First-principles data

## β-silicon nitride, Ti-C pair (Ti_Si–C_Si), charge 0, atom: Ti with 4 N at 1.88 to 1.92 Å, part of the defect
r2SCAN ΔSCF results
remark: such values missed their lab check, which had only other elements
Ti 2p core-level shift with respect to Ti_Si in the 0 charge state: -0.01 eV
initial-state term of ΔEB(Ti 2p) (reference: Ti on the Si site, defect charge 0): 0.07 eV
final-state contribution to the Ti 2p core-level shift relative to Ti on the Si site in charge state 0: -0.08 eV

## orthorhombic Hf0.5Zr0.5O2 between TiN(111) electrodes with 5.6 more O per nm², Ti atom (bonded to 3 N at 1.98 to 2.11 Å, 2 O at 2.15 to 2.17 Å and 1 Cl at 2.35 Å; bonded to the added Cl; in the electrode's outer plane that the polarization points towards) at Cl on O's site (1.5 Å into the orthorhombic Hf0.5Zr0.5O2 from the electrode's outer plane that the polarization points towards) in a stack
PBEsol ΔSCF on r2SCAN geometries results
remark: atoms' shifts narrowly missed their lab check; one small model of the interface; the oxide has a head-to-head domain wall
defect-induced shift in the Ti 2p binding energy of the same atom: -0.33 eV
Ti 2p ΔBE, initial-state part (with defect minus without, same atom): -0.40 eV
final-state (screening) contribution to the Ti 2p binding energy shift relative to the same atom in the defect-free structure: 0.07 eV